- colusite Cu13Ge3MoS16, (110) facet, top layer Cu3GeS4, then Cu3GeS4 and Cu4MoS4 and, on the other side, top layer Cu3GeS4, then Cu4MoS4: DFT (r2SCAN) surface energy averaged over both terminations 0.58 J/m2, tensile surface stress averaged over both faces and all in-plane directions 0.0 N/m
- orthorhombic CsCuUSe3 (cesium copper uranium selenide) (space group Cmcm, No. 63), (001) facet, top layer Se, then U and, on the other side, top layer CsCuSe, then Se: r2SCAN+rVV10 surface energy averaged over both terminations 0.60 J/m2, tensile surface stress averaged over both faces and all in-plane directions 0.0 N/m